compound	symmetry	case	theory	result
rhombohedral ZrTiPd2Si2	R3m	under biaxial strain of +0.8% in the (11-20) plane	r2SCAN	directionally averaged hole effective mass (harmonic mean) 0.695 m0; optical transition energy (median) 2.823 eV; strain energy Es 1.763 meV per atom; ⟨σ∥⟩ (tension positive) 2.065 GPa
Ti8C2N3	C2/m	at 12 GPa	HSE06	theoretical energy band gap 0.00 eV